formula	system	theory	remark	result
polar orthorhombic (Pca21) Hf0.5Zr0.5O2 with Si on 6.25% of the cation sites	(111) film at -1% biaxial strain, one quasi-random Hf15Zr15Si2O64 cell	r²SCAN+rVV10	-	mean Born effective charge of Si 4.39 e; mean Born effective charge of Hf 5.23 e; mean Born effective charge of Zr 5.30 e; mean Born effective charge of O -2.60 e
tetragonal polymorph of ZrO2 (P42/nmc) with silicon replacing 6.25% of the host cations	clamped to the polar phase's (111) plane at +2% biaxial strain, in its own lowest orientation, one quasi-random Zr30Si2O64 cell	r²SCAN+rVV10	the tetragonal cell is distorted, and is tetragonal only on average	mean Born effective charge of Si 3.80 e; mean Born effective charge of Zr 5.36 e; mean Born effective charge of O -2.63 e
Si-doped monoclinic ZrO2 (P21/c) with 12.5% of cation sites substituted	stress-free, one quasi-random Zr28Si4O64 cell	r²SCAN+rVV10	the monoclinic phase is strongly distorted; a more distorted form of the stress-free monoclinic phase is lower	mean Born effective charge of Si 4.03 e; mean Born effective charge of Zr 5.28 e; mean Born effective charge of O -2.56 e
Si-doped monoclinic HfO2 (P21/c) with 6.25% of cation sites substituted	clamped to the polar phase's (001) plane at +1% biaxial strain, in its own lowest orientation, one quasi-random Hf30Si2O64 cell	r²SCAN+rVV10	-	mean Born effective charge of Si 4.10 e; mean Born effective charge of Hf 5.12 e; mean Born effective charge of O -2.53 e
tetragonal polymorph of HfO2 (P42/nmc) with 12.5% of its cations replaced by Si so that one cation plane normal to the polar phase's a axis is filled before the adjacent one is started	stress-free, Hf28Si4O64 cell	r²SCAN+rVV10	the tetragonal cell is distorted, and is tetragonal only on average	mean Born effective charge of Si 3.77 e; mean Born effective charge of Hf 5.17 e; mean Born effective charge of O -2.50 e